First-principles data

crystal, system, functional, remark, "log10 of the reaction rate constant k in s⁻¹ at 25 °C, starting from the molecular precursor state beside the bond"
amorphous HfSiO4, "reaction Si-O + NH3 → Si-NH2 + H-O of one molecule with one Si-O bond, at one 1.6 Å bond picked for a low transition state, with the attacked Si bonded to 4 O, and the leaving O to 2 Si at an angle of 130° to the bond", transition-state theory on r2SCAN+rVV10, "not checked against measurements; a learned potential made the glass; other bonds change too; may be several orders of magnitude too high; the search is unsure in glasses with a metal; includes the molecule's move from another atom, where it may react more easily; the attacked bond doesn't fully break; no tunnelling or back reaction", -10.4